First-principles data

monoclinic KNa2RhF8 (P2/m) | r²SCAN | average volume per atom: 14.7 Å³/atom
monoclinic AgZn3Al (Cm) | r²SCAN | average volume per atom: 15.2 Å³/atom